{"formula": "HgF₂", "sg": "Fm3̄m, no. 225", "case": "ion: F, by: vacancy, directions: 1", "xc": "r²SCAN (on a learned potential's structures, which DFT didn't relax again where its forces were small, with any size correction from that potential's own relaxations)", "activation energy for fluorine vacancy hopping [eV]": 0.17}